compound	symmetry	functional	remark	calculated band gap (including any spin-orbit correction) minus the self-trapped hole level depth [eV]
Zn₇Ge(SH)₈Cl₈	No. 1	derived from HSE06, and from the study of self-trapping (r2SCAN, with the carrier's self-interaction removed), with any spin-orbit correction	-	2.27
Hf7O13(TeO3)	P1	derived from HSE06, and from the study of self-trapping (r2SCAN, with the carrier's self-interaction removed), with any spin-orbit correction	-	2.86
Sr₄Ga₆O₁₂(O₂)	No. 146	derived from HSE06, and from the study of self-trapping (r2SCAN, with the carrier's self-interaction removed), with any spin-orbit correction	-	0.89
tellurium dioxide	No. 19	derived from HSE06, and from the study of self-trapping (r2SCAN+rVV10, with the carrier's self-interaction removed), with any spin-orbit correction	-	3.10
(NH₄)₄KMgZn₆In₂F₂₁	No. 1	derived from HSE06, and from the study of self-trapping (r2SCAN, with the carrier's self-interaction removed), with any spin-orbit correction	-	1.50
BaZn₃(NH₂)₃ClF₄	No. 1	derived from HSE06, and from the study of self-trapping (r2SCAN, with the carrier's self-interaction removed), with any spin-orbit correction	-	3.08
TlSbF6	R-3	derived from HSE06, and from the study of self-trapping (r2SCAN+rVV10, with the carrier's self-interaction removed), with any spin-orbit correction	-	2.84
TlDy₁₅O₂₃(O₂)	No. 1	derived from HSE06, and from the study of self-trapping (r2SCAN, with the carrier's self-interaction removed), with any spin-orbit correction	4f levels left out	1.58
LaTa3O9	P21/m	derived from HSE06, and from the study of self-trapping (r2SCAN, with the carrier's self-interaction removed), with any spin-orbit correction	-	2.24
S₃O₇	No. 1	derived from HSE06, and from the study of self-trapping (r2SCAN+rVV10, with the carrier's self-interaction removed), with any spin-orbit correction	-	2.34
Ba₂Sr(O₂)₃	No. 12	derived from HSE06, and from the study of self-trapping (r2SCAN, with the carrier's self-interaction removed), with any spin-orbit correction	-	1.68
Cs(H₂S)(SeH)	No. 8	derived from HSE06, and from the study of self-trapping (r2SCAN, with the carrier's self-interaction removed), with any spin-orbit correction	-	1.53